| Formula | Symmetry | System | Method | Remark | Result |
|---|---|---|---|---|---|
| SiH3 adsorbed on Si-terminated tetragonal MoSi2(112) precovered with 8.1 Cl per nm² | - | 1.24 nm² cell | optB88-vdW//rev-vdW-DF2 | the same calculation in rev-vdW-DF2 missed its lab check on clean surfaces; the surface itself rearranges; the layer rearranges into a higher form than its reference, and a lower one may exist; the layer has a lower arrangement that the search missed; may include a further rebuilding of the surface | formation energy (against SiH4(g) and H2(g)) 0.28 eV; change in adsorption energy from the clean surface (positive if weaker) 1.09 eV |
| the reaction Ru(tmm)(CO)3* → Ru(tmm)(CO)2* + CO* on Al-terminated RuAl(100) precovered with 5.0 C2H5 per nm² | - | 1.61 nm² cell, tmm: trimethylenemethane | rev-vdW-DF2 | DFT didn't follow the whole path | Ru-C distance in the transition state (breaking bond) 1.98 Å; magnitude of the transition state's imaginary frequency (rigid slab) 75 cm-1; net Bader charge on the adsorbate in the transition state -2.31 e; zero-point correction to the forward barrier -0.05 eV |
| amorphous InGaZnO4 with 6.9 OH/nm² | - | band of the antisymmetric C-H stretch of CH2 bonded to C and N (2 modes per cell) at the reacting site before the step O-SiH2(NEt2)* + H2O → O-SiH2(OH)* + HNEt2 (earlier: SiH2(NEt2)2 binds at O-H and loses NEt2 as HNEt2), lateral cell size 1.2 nm² | DFT-PBEsol | such values missed their lab check in r2SCAN+rVV10; one small patch, and a learned potential made the glass | harmonic wavenumber (intensity-weighted mean) 2969 cm-1 |
| Si-Br bond scission by HF in the halogen-etched Si model cluster SiH2(SiH3)-Br in water | - | 3 additional explicit water molecules, 1 M etchant, associative mechanism | ωB97M-V/SMD//B3LYP-D4 | this method missed its lab check; rough, as its top isn't a saddle | gas-phase electronic part of the Gibbs energy barrier at 25 °C -11.9 kJ/mol; continuum solvation part of the Gibbs energy barrier at 25 °C -9.1 kJ/mol; zero-point part of the Gibbs energy barrier at 25 °C 6.8 kJ/mol; thermal enthalpy part of the Gibbs energy barrier at 25 °C 3.7 kJ/mol; entropic (-TΔS) part of the Gibbs energy barrier at 25 °C 39.7 kJ/mol |
| 3C-SiC | F-43m | Pt on Si's site, net spin 1 μB at charge +1 and 2 μB at charge 0 | hybrid DFT (HSE06) | the spin is unsure | mass-weighted displacement ΔQ between the charge states (+1/0) 0.75 amu^½ Å; largest displacement of an atom between the charge states (+1/0) 0.06 Å |
| shorted MFM stack of RuAl(110)/o-Hf0.5Zr0.5O2(001) (Pca21)/RuAl(110) | - | 8 cation planes thick, ordered alloy, CsCl-type RuAl strained to fit the film, abrupt single-domain model, polarization counted from cubic fluorite, with 1/2 O removed and 1/2 N added for each outermost cation at its top interface, polarized toward the top interface, at the interface that the polarization points toward | r2SCAN+rVV10 | not checked against measurements | distance from the film's outermost cations to the electrode's first plane 2.41 Å; buckling of the electrode's first plane 0.39 Å; Bader charge of the nearer half of the electrode 1.53 e/nm²; mean Bader charge of the film's outermost N -1.68 e; mean Bader charge of the film's outermost O -1.30 e; greatest height of the film's N beyond its outermost cations 1.13 Å |
| gaseous GeCl2Br | - | name: bromodichlorogermyl radical | binary-encounter-Bethe (BEB) theory on Hartree-Fock orbitals with an ωB97M-V threshold | this method missed its lab check | peak total electron-impact ionization cross section 12.8 Å² |
| α-quartz SiO2(0001) with 9.7 geminal silanols per nm² | - | reaction O-H* + WF6 → O-WF5* + HF (first ligand exchange), periodic cell with a 1.44 nm² cross section | transition-state theory on HSE06-D3(BJ)//r2SCAN+rVV10 | r2SCAN+rVV10 missed its lab check on barriers; a lower path may exist | log10 of the rate of crossing the barrier in s⁻¹ (from the gas at 1 Torr, per free site, 100 °C) -7.3; log10 of the rate of crossing the barrier in s⁻¹ (from the gas at 1 Torr, per free site, 200 °C) -5.7; log10 of the rate of crossing the barrier in s⁻¹ (from the gas at 1 Torr, per free site, 300 °C) -4.6; log10 of the rate of crossing the barrier in s⁻¹ (from the gas at 1 Torr, per free site, 400 °C) -3.9; log10 of the rate constant of crossing the barrier in s⁻¹ (from the adsorbed state, 100 °C) -0.3; log10 of the rate constant of crossing the barrier in s⁻¹ (from the adsorbed state, 200 °C) 2.0 |
| a-InZnO (In:Zn = 1:2) | - | O atom (bonded to 1 In and 3 Zn at 1.98 to 2.08 Å), undefected host, quenched structure no. 4 | DFT (r2SCAN) | such values missed their lab check; a learned potential made the glass | quadrupole coupling C_Q of ¹⁷O 3.51 MHz; field-gradient asymmetry η 0.79 |
| pristine (-111) facet of m-HfO2 | - | C atom (bonded to 3 H and C; one of 2 alike) of intact adsorbed acetone, θ = 0.76 nm⁻² | HSE06 ΔSCF on r2SCAN+rVV10 geometries | not checked against measurements; a bond of the surface opens | core-level C 1s binding-energy shift (relative to C bonded to 3 H and C in gaseous acetone) -1.64 eV |
| reaction WH2Cp2(g) → W(s) + 5/3 CHCCHCHCCH(g) + 8/3 H2(g) | - | - | RPBE//rev-vdW-DF2 | this method missed its lab check, putting depositions too far uphill | electronic reaction energy 6.13 eV; reaction free energy with each gas at 1 bar (200 °C) 2.87 eV; reaction free energy with each gas at 1 bar (300 °C) 2.30 eV; reaction free energy with each gas at 1 bar (400 °C) 1.72 eV |
| zinc-blende ZnSe | F-43m | N on Se's site next to a vacancy of Zn, charge -2, C3v symmetry, local vibrational mode: the 2nd highest of 2 | DFT (r2SCAN) | - | share of the mode's kinetic energy (on the defect's N) 0.84; share of the mode's kinetic energy (on a Zn 1.96 Å from the defect's N, the highest in share of 3 such) 0.04; share of the mode's kinetic energy (on a Zn 1.96 Å from the defect's N, the 2nd highest in share of 3 such) 0.04; share of the mode's kinetic energy (on a Zn 1.96 Å from the defect's N, the 3rd highest in share of 3 such) 0.04; angle of the motion from a ⟨111⟩ direction (for the defect's N) 0 degrees |
| a-InGaO (In:Ga = 1:1) | - | Ga atom (bonded to 4 O at 1.85 to 1.89 Å), undefected host, quenched structure no. 6 | DFT (r2SCAN) | such values missed their lab check; a learned potential made the glass | quadrupole coupling C_Q of ⁷¹Ga -6.6 MHz; field-gradient asymmetry η 0.26 |
| a-InZnO (In:Zn = 5:1) | - | Zn atom (bonded to 3 O; to 4 O without the defect; 1.59 Å from the defect) (the higher in shift of 2 such) at an O vacancy (charge 0; the missing O was bonded to 1 In and 2 Zn; nearest metals Zn at 1.6 Å, Zn at 1.6 Å, In at 1.8 Å, In at 3.1 Å and In at 3.6 Å) | DFT (r2SCAN) | not checked against measurements; a learned potential made the glass; with the core hole its sign may differ | initial-state Zn 1s binding-energy shift (relative to its element's mean in the defect-free film) 1.15 eV; initial-state Zn 1s binding-energy shift (relative to the same atom without the defect) 1.11 eV |
| shorted MIM structure with ruthenium-terminated RuAl(001) plates and a (001)-oriented P4mm PbTiO3 insulator | - | 16 cation planes thick, ending in TiO2 below and PbO above, CsCl-type RuAl strained to fit the film, abrupt single-domain model, polarized away from the top interface, at the interface that the polarization points toward | r2SCAN+rVV10 | not checked against measurements; the electrode is strained by up to 8.0% | distance from the film's outermost cations to the electrode's first plane 1.87 Å; buckling of the electrode's first plane 0.00 Å; Bader charge of the nearer half of the electrode -0.06 e/nm²; mean Bader charge of the film's outermost O -1.21 e; greatest height of the film's O beyond its outermost cations -0.26 Å |
| adjacent Nb-on-W and P-on-S substitution pair in suspended monolayer 2H-WS2 | - | - | hybrid DFT (HSE06) | such sites, shapes and spins missed their lab check | distance from the P atom to its nearest neighbour, W (charge -1) 2.39 Å; Bader charge of the P atom (charge -1) -0.58 e; net spin moment (charge -2) 0.0 μB; distance from the Nb atom to its nearest neighbour, S (charge -2) 2.44 Å; Bader charge of the Nb atom (charge -2) 1.61 e; distance from the P atom to its nearest neighbour, W (charge -2) 2.44 Å |
| near-interface H_i at the GaN(0001)/Al2SiO5 interface | - | GaN side of interface 1 ((0001) Ga face, adjoining Al2SiO5), distance 3.9 Å, bonded neighbors 1 N for charge +1 and 3 Ga for charge -1 | hybrid DFT (HSE06) | one site in one model; shallow levels aren't counted; its depth differs with its charge | stable charge with the Fermi level at the VBM of GaN 1 e; stable charge with the Fermi level at the CBM of GaN -1 e |
| reaction (CH3)2NNH2* → N(CH3)2* + NH2* on Rh(111) precovered with 2.5 Me-amd per nm² | - | 1.57 nm² cell, Me-amd: N,N'-dimethylacetamidinate | harmonic transition-state theory on r2SCAN+rVV10//rev-vdW-DF2 | the same calculation in rev-vdW-DF2 missed its lab check on clean surfaces' barriers; the slab's lower magnetic state isn't used; may be too fast, as any rise to the separated fragments isn't counted | log10 of the forward rate constant in s⁻¹ (200 °C) 9.3; log10 of the forward rate constant in s⁻¹ (300 °C) 10.0; log10 of the forward rate constant in s⁻¹ (400 °C) 10.5 |
| aqueous In-N scission with HCl as the etching species (InF2(H2O)-NHIn(OH)2(H2O) cluster for InN) | - | microsolvated by 3 additional H2O, c(preassociated etchant) = 1 mol/L, entering ligand first adds to the metal center | PBE0-D3(BJ)/SMD//B3LYP-D4 | this method missed its lab check; includes the metal's uptake of water; the metal may hold too few waters; forms with a further bridge, which can be much lower, were left out | Gibbs energy of the reactant complex relative to the separated reactants (25 °C) -82.9 kJ/mol; Gibbs energy of the first transition state relative to the separated reactants (In-Cl forms, 25 °C) -54.9 kJ/mol; Gibbs energy of the intermediate relative to the separated reactants (with the bond whole and a new group other than water on the metal, 25 °C) -105.7 kJ/mol; Gibbs energy of the second transition state relative to the separated reactants (In-N breaks and H transfer, 25 °C) -36.6 kJ/mol; Gibbs energy of the product complex relative to the separated reactants (25 °C) -105.1 kJ/mol |
| N_C + H near the 4H-SiC/SiO2 interface (polar faces) | - | 3.9 Å deep in 4H-SiC, interface 1, Si-face (0001) 4H-SiC/SiO2 | hybrid DFT (HSE06) | one site in one model | net spin moment (charge state +1) 1 μB; largest Hirshfeld spin of one atom, on Si (charge state +1) 0.33 μB |
| Cl/h-BN (one atom on a free-standing monolayer with a single N vacancy) | - | relaxed defect not equivalent on both faces, the upper face chosen by convention | r2SCAN+rVV10 | r2SCAN+rVV10 missed the one such barrier measured; the atom probably desorbs more easily than it passes; assumes that the spin changes freely | barrier to pass through the sheet from where it lands (from above) 5.22 eV; barrier to pass through the sheet from where it lands (from below) 5.22 eV |
| amorphous indium gallium zinc oxide with an atomic ratio of In:Ga:Zn = 4:1:1 | - | O atom (neighbours In at 2.04 Å (which has 6 O), In at 2.07 Å (5 O), In at 2.18 Å (6 O)), undefected host, quenched structure no. 6 | LAK ΔSCF on r2SCAN geometries | not checked against measurements; a learned potential made the glass | core-level O 1s binding-energy shift (relative to its element's mean in the defect-free film) -0.30 eV |
| reaction AlH(Cp)* → Al(Cp)* + H* on Al-terminated Ni2Al3(10-11) | - | - | harmonic transition-state theory on optB88-vdW//rev-vdW-DF2 | the same calculation in rev-vdW-DF2 missed its lab check on barriers | log10 of the forward rate constant in s⁻¹ (200 °C) 11.2; log10 of the forward rate constant in s⁻¹ (300 °C) 11.8; log10 of the forward rate constant in s⁻¹ (400 °C) 12.2; log10 of the backward rate constant in s⁻¹ (300 °C, per site at unit coverages) 10.2 |
| otherwise hydrogen-saturated 2×1 silicon (001) surface | - | band of the antisymmetric Ge-H stretch of GeH3 bonded to Ge (2 modes per cell) at the reacting site after the step Ge2H6(g) → Ge2H5* + H* (at the two atoms of one dimer (bare Si and bare Ge)), lateral cell size 2.4 nm² | rev-vdW-DF2 | the product may have lower forms | mean length of the stretching bonds 1.540 Å |
| bare Al(111) facet | - | reaction OMe* + H* → MeOH (ligand's removal by adsorbed hydrogen; following MeOH → OMe* + H*), 1.10 nm² slab cell | r2SCAN+rVV10 | not checked against measurements | reaction energy (to the separated products) 1.05 eV; reaction energy (to the adsorbed products, before desorption) 0.49 eV; desorption energy of the gaseous product 0.56 eV |
| HfO2 with the monoclinic P21/c structure and dual cation substitution by Sc (6.25%) and V (6.25%) | - | 0 GPa, Hf28Sc2V2O64 quasirandom supercell, single configuration | HSE06 on r2SCAN+rVV10 geometries | not checked against measurements | calculated band gap (counting any defect levels) 3.12 eV |
| a 6-layer stack of WSe2 in AbA CaC AbA CaC AbA BcB stacking | - | sites lettered from the bottom, anions in capitals | r2SCAN+rVV10 | - | spacing between the facing atomic planes of layers 1 and 2 (from the bottom) 3.274 Å; spacing between the facing atomic planes of layers 2 and 3 (from the bottom) 3.265 Å; spacing between the facing atomic planes of layers 3 and 4 (from the bottom) 3.264 Å; spacing between the facing atomic planes of layers 4 and 5 (from the bottom) 3.265 Å; spacing between the facing atomic planes of layers 5 and 6 (from the bottom) 3.275 Å |
| zinc-blende ZnS(110) with one H2S per top-layer Zn, one third dissociated to SH + H | - | Si atom (in Cl5Si2; bonded to 3 Cl and Si) of the adsorbed product of the step S-H* + Si2Cl6 → S-Si(SiCl3)Cl2* + HCl (SiCl3 = trichlorosilyl), θ = 0.82 nm⁻² | PBEsol ΔSCF on r2SCAN+rVV10 geometries | its lab check passed, but had no case like this; the surface is metastable, as it has a lower form; the product may have lower forms | core-level Si 2p3/2 binding energy (from the vacuum level of the adsorbate-free surface, calibrated to one measured line) 107.56 eV |
| a-InGaO (In:Ga = 3:1) | - | O atom (bonded to 3 In at 2.06 to 2.09 Å) (the higher in coupling of 2 such), undefected host, quenched structure no. 7 | DFT (r2SCAN) | such values missed their lab check; a learned potential made the glass | quadrupole coupling C_Q of ¹⁷O 5.47 MHz; field-gradient asymmetry η 0.55 |
| InAl3P4 (indium aluminum phosphide) | #215 | Ru_i, alloy with an ordered atomic arrangement | hybrid DFT (HSE06) | - | distance from the Ru atom to its nearest neighbour, Al (charge +2) 2.55 Å; distance from the Ru atom to its nearest neighbour, Al (charge +1) 2.51 Å; distance from the Ru atom to its nearest neighbour, Al (charge 0) 2.47 Å; distance from the Ru atom to its nearest neighbour, P (charge -1) 2.46 Å; distance from the Ru atom to its nearest neighbour, P (charge -2) 2.54 Å |
| anatase TiO2 (I41/amd) doped with Sb on 3.12% of the Ti sites (9.1×10²⁰ cm⁻³) | - | periodic dopants in charge state q = 0, undoped lattice parameters from r2SCAN, w/o SOC | TASK on r2SCAN geometries | not checked against measurements | Fermi level above the conduction band edge (undoped host with as many electrons in jellium) 0.303 eV |
| perovskite SrHfO3 with 2 Er for Hf and 1 O vacancy in 8 formula units | - | lowest arrangement found, stress-free, space group Pm | r2SCAN+rVV10 | not checked against measurements | largest displacement of O from its ideal site 0.68 Å |